DFT results

InCoYLa2 (P4/mmm, tetragonal) by r2SCAN meta-GGA => NN La–Co separation 2.55 Å, NN Y–Co separation 2.76 Å, NN Y–In separation 3.61 Å